a 5-atom W cluster on bare WC(0001), ending in W, lowest form found, unreacted with the surface / RPBE (remark: the same calculation in r2SCAN+rVV10 missed its lab check) / cluster binding energy per atom vs. separated adatoms on the surface (positive = bound) 0.60 eV / energy to remove one atom from the cluster as an isolated adatom 0.41 eV / ΔE per atom relative to bulk metal 1.40 eV / cluster binding energy per atom with respect to atoms in vacuum (> 0 if bound) 6.26 eV / splitting energy into 3-atom + 2-atom adsorbed clusters 1.57 eV